[rSCAN] monoclinic Ga3AlN2As2 [Pm]: density of states within about 0.2 eV of the Fermi level = 0.021 states/eV per atom
[HSE06] tetragonal Co2PdFe4 [I4mm], (110) biaxial strain, ε_∥ = +1.6%, ε_⊥ = 0: density of states within about 0.2 eV of the Fermi level = 0.300 states/eV per atom, spin polarisation near the Fermi level = -30.12 %, largest spin moment on one atom = 3.378 μB
[LAK] VSi4C5 [R3m], on the lattice of HfSi4C5: density of states within about 0.2 eV of the Fermi level = 0.113 states/eV per atom, spin polarisation near the Fermi level = 96.62 %, largest spin moment on one atom = 1.018 μB
[GGA-PBEsol] monoclinic Pt3Si, biaxial ε_∥ = -1.5%, (001) plane: density of states within about 0.2 eV of the Fermi level = 0.219 states/eV per atom, energy relative to the unstrained cell = 5.633 meV/atom, mean in-plane stress, positive in tension = -4.030 GPa
[GGA-PBEsol] hexagonal Hf5AlC2 [P-6m2]: density of states within about 0.2 eV of the Fermi level = 0.383 states/eV per atom
[GGA-PBEsol] trigonal Ti4W5 [P-3m1], (10-10) biaxial strain, ε_∥ = +2%, ε_⊥ = 0: density of states within about 0.2 eV of the Fermi level = 1.380 states/eV per atom, energy relative to the unstrained cell = 16.80 meV/atom, mean in-plane stress, positive in tension = 8.243 GPa
[OFR2] monoclinic Pt3PdGe4 [Pm], keeping the Pt3NiGe4 lattice: density of states within about 0.2 eV of the Fermi level = 0.254 states/eV per atom
[GGA-PBEsol] tetragonal NbCo4Al3 [I4/mmm]: density of states within about 0.2 eV of the Fermi level = 0.415 states/eV per atom, spin polarisation near the Fermi level = 46.72 %, largest spin moment on one atom = 0.569 μB, magnetocrystalline anisotropy (positive for an easy axis) = 0.020 meV/atom, magnetocrystalline anisotropy per volume (positive for an easy axis) = 0.264 MJ/m³, orbital moment of the most magnetic element = 0.014 μB
[GGA-PBEsol] TiMoAs2 [Pmc21], -2% uniaxial strain along [001]: density of states within about 0.2 eV of the Fermi level = 0.410 states/eV per atom, energy relative to the unstrained cell = 3.908 meV/atom, uniaxial stress, positive in tension = -3.741 GPa
[MS2] bcc La, at 2 GPa: density of states within about 0.2 eV of the Fermi level = 2.650 states/eV per atom, mean Fermi velocity = 3.326 10⁵ m/s
[r²SCAN] orthorhombic In2AgSb [Amm2]: density of states within about 0.2 eV of the Fermi level = 0.329 states/eV per atom, mean Fermi velocity = 6.409 10⁵ m/s
[LDA] hexagonal Ta2SiC [P6_3/mmc]: density of states within about 0.2 eV of the Fermi level = 0.323 states/eV per atom
[PBEsol+SOC] tetragonal RuO2 [P4_2/mnm], +2.25% shear deformation between [100] and [001]: density of states within about 0.2 eV of the Fermi level = 0.596 states/eV per atom
[r²SCAN] orthorhombic Pt3Co7 [Amm2]: density of states within about 0.2 eV of the Fermi level = 0.785 states/eV per atom, spin polarisation near the Fermi level = -67.53 %, largest spin moment on one atom = 2.019 μB
[r²SCAN] TiMo3W2PtIr [Pm]: density of states within about 0.2 eV of the Fermi level = 0.912 states/eV per atom
[r²SCAN+SOC] tetragonal La2InO2 [I4/mmm] (remark: doubtful: the average over energy may be far from the value at the Fermi level itself, and can even change the other way): density of states within about 0.2 eV of the Fermi level = 0.873 states/eV per atom
[WC] tetragonal VCoGe [P4/nmm]: density of states within about 0.2 eV of the Fermi level = 0.362 states/eV per atom, shear modulus (Hill average) = 54.14 GPa, Young's modulus (Hill average) = 146.5 GPa, elastic constant C11 = 266.6 GPa, elastic constant C12 = 134.2 GPa, elastic constant C13 = 101.9 GPa
[BEEF-vdW] orthorhombic Y4Sb3Se [Pmm2]: density of states within about 0.2 eV of the Fermi level = 0.361 states/eV per atom
[LDA] rhombohedral Ta5Mo2 [R-3m]: density of states within about 0.2 eV of the Fermi level = 0.981 states/eV per atom
[GGA-PBEsol] AgInSn [C2/m], +2% uniaxial strain along [001], other dimensions held: density of states within about 0.2 eV of the Fermi level = 0.457 states/eV per atom
[MS1] tetragonal HfRhIn5 [P4/mmm]: density of states within about 0.2 eV of the Fermi level = 0.392 states/eV per atom
[rev-vdW-DF2] Ge2Mg2SeTe3 [P3m1]: density of states within about 0.2 eV of the Fermi level = 0.215 states/eV per atom
[LDA] TiAl3-type Pd3In [I4/mmm], +3% uniaxial strain along [100], other dimensions held: density of states within about 0.2 eV of the Fermi level = 0.441 states/eV per atom, mean Fermi velocity = 5.923 10⁵ m/s
[HSE06+D3(BJ)] trigonal Ta2SnS4Se2 [P3m1]: density of states within about 0.2 eV of the Fermi level = 0.476 states/eV per atom
[v2-sregTM] ZrNbSe4 [P2/m], +1.5% uniaxial strain along [001]: density of states within about 0.2 eV of the Fermi level = 0.454 states/eV per atom
[LDA] MnFe2Si [Fm-3m], -1% biaxial strain in the (001) plane: density of states within about 0.2 eV of the Fermi level = 0.960 states/eV per atom, mean Fermi velocity = 1.391 10⁵ m/s, spin polarisation near the Fermi level = 94.68 %, largest spin moment on one atom = 2.295 μB, magnetocrystalline anisotropy (positive for an easy axis) = 0.003 meV/atom, magnetocrystalline anisotropy per volume (positive for an easy axis) = 0.052 MJ/m³
[GGA-PBEsol] FeNi3Si2 [P-6m2]: density of states within about 0.2 eV of the Fermi level = 0.716 states/eV per atom, spin polarisation near the Fermi level = -13.54 %, largest spin moment on one atom = 0.867 μB
[HSE06] cubic Ti3GeO [Pm-3m], keeping the Ti3PbO lattice: density of states within about 0.2 eV of the Fermi level = 0.432 states/eV per atom, spin polarisation near the Fermi level = 0.92 %, largest spin moment on one atom = 1.101 μB
[LDA] tetragonal BaAgPb6 [P4/mmm], keeping the BaAgIn6 lattice (remark: doubtful): density of states within about 0.2 eV of the Fermi level = 0.343 states/eV per atom
[r²SCAN+rVV10] orthorhombic MgHf3Ir2NiIn2 [Amm2]: density of states within about 0.2 eV of the Fermi level = 0.529 states/eV per atom
[r²SCAN] orthorhombic LaCoSi2 [Cmcm]: density of states within about 0.2 eV of the Fermi level = 0.553 states/eV per atom
[rVV10] UGe3 [Pm-3m]: density of states within about 0.2 eV of the Fermi level = 1.067 states/eV per atom, mean Fermi velocity = 3.071 10⁵ m/s, shear modulus (Hill average) = 54.86 GPa, Young's modulus (Hill average) = 138.8 GPa, elastic constant C11 = 151.1 GPa, elastic constant C12 = 72.34 GPa